First-principles data

formula & space group & method & shear modulus [GPa] & Young's modulus [GPa] & Poisson ratio & density [g/cm³] & hydrostatic bulk modulus [GPa] & universal anisotropy index \\
\hline
YMg3Ir & P21/m & r²SCAN & 17.4 & 47.5 & 0.36 & 5.36 & 58.0 & 7.9 \\
Ba3Pt4Sb4 & Immm, no. 71 & r2SCAN+rVV10 & 29.0 & 77.4 & 0.34 & 9.40 & 77.2 & 0.73 \\
Sc8CP3Se4 & R-3m, no. 166 & r²SCAN & 69.8 & 170 & 0.22 & 4.31 & 99.6 & 0.18 \\
NbAl5 & P6_322, no. 182 & r²SCAN & 53.1 & 139 & 0.30 & 3.93 & 117 & 0.67 \\
Ni2Pt3O8 & C2/m, no. 12 & r2SCAN+U & 60.7 & 160 & 0.32 & 9.40 & 135 & 1.3 \\
LaNi4ZnGa2 & R-3m, no. 166 & r²SCAN & 32.3 & 88.8 & 0.37 & 8.05 & 117 & 1.6 \\
La4CoSn2 & I4/mmm, no. 139 & r²SCAN & 27.9 & 71.2 & 0.28 & 6.36 & 53.1 & 0.13 \\
NdCo2Si2 & I4/mmm & r²SCAN & 97.9 & 238 & 0.22 & 6.91 & 139 & 0.58 \\
RbCu3O2 & P-3m1, no. 164 & r²SCAN & 9.1 & 23.7 & 0.31 & 4.38 & 19.0 & 1.5 \\
MnRu2Ir5 & I4/mmm, no. 139 & r²SCAN & 202 & 500 & 0.24 & 18.2 & 318 & 0.26 \\
CaCo2SiC & Cmcm, no. 63 & r²SCAN & 88.3 & 221 & 0.25 & 5.09 & 149 & 0.27 \\
CaVF5 & C2/c, no. 15 & r2SCAN+U & 33.0 & 87.3 & 0.32 & 3.04 & 80.8 & 4.9 \\